* MgBeSe2 [Cm, No. 8]: vdW-DF3-opt1 hole mass (harmonic mean over directions) 0.476 m_e
* KRb3Tl2I6 [C2]: r2SCAN (remark: doubtful) hole mass (harmonic mean over directions) 1.095 m_e